{"formula": "Ba3Bi4", "sg": "Fdd2", "xc": "r²SCAN+rVV10", "mean Bader charge (Ba) [e]": 1.27, "mean Bader charge (Bi) [e]": -0.95}